Simulation summary

compound	theory	remark	thermochemical onset at 0 K [eV]
the gas-phase dissociative ionization e⁻ + InH(OMe) → In(OMe) + H⁺ + 2 e⁻	CCSD(T)//ωB97X-D3(BJ)	not checked against measurements	14.41